Simulation summary

compound, space group, system, theory, remark, result, experiment
MoSi2-type Ti₂Zn, "I4/mmm, #139", -, r2SCAN meta-GGA, -, average volume per atom 16.1 Å^3/atom, -
CaZnP, C2/m, -, DFT (PBEsol), -, incompressibility 63 GPa, -
SrPt₂GeSi, "P4/nmm, #129", -, PET-MAD-S 1.6 (machine-learned potential), -, Hill shear modulus 34.50 GPa; E_Hill 93.36 GPa; elastic constant C11 166.9 GPa; elastic constant C12 53.57 GPa; elastic constant C13 90.36 GPa; elastic constant C33 153.8 GPa, -
CaMgGeSiN4, I-4, 1 + 1 superlattice, HSE06 hybrid DFT, doubtful, orientationally averaged effective hole mass (harmonic average) 1.300 m_e, -
Ba2La2Cu2Se3S3, Pm, 1 + 1 superlattice, DFT (PBEsol), -, average volume per atom 26.8 Å^3/atom, -
ScCoBC, Pmm2, 1 + 1 superlattice, HISS, -, average volume per atom 10.9 Å^3/atom, -
SrLaLiSTe2, Cmcm, -, PET-OMat-S (machine-learned potential), -, average volume per atom 29.7 Å^3/atom, -
PbSi₅, "P2₁/m, #11", -, r2SCAN+SOC, doubtful: it includes the strain energy of another functional's geometry, E_f 0.23 eV/atom, -
NaNbO3, Pm-3m, -, DFT (PBEsol), -, E_f -2.55 eV/atom, NaNbO3 (Pbcm): formation enthalpy -1315.9 kJ/mol (298 K)
Sr4SeSTe2, Pmm2, -, PET-OMat-S (machine-learned potential), -, incompressibility 37 GPa, -
LaVN₂, "P4/mmm, #123", -, DFT (PBEsol), -, θ_D^el 608.6 K, -
TaSeS, "Cm, #8", -, HSE06+D3(BJ), -, E_f -1.07 eV/atom, -